- HfCuIn in P-62m, hexagonal, ε_biax = +0.5% in the (0001) plane: WC average DOS within approximately ±0.2 eV of the Fermi level 0.351 states/eV per atom
- MnCo2In in Fm-3m, on the lattice of MnCo2Al: OFR2 average DOS within approximately ±0.2 eV of the Fermi level 0.548 states/eV per atom, ⟨v_F⟩ 2.452 10⁵ m/s, spin polarisation of the electronic states near the Fermi level 61.26 %, largest single-site spin moment (m_max) 2.703 μB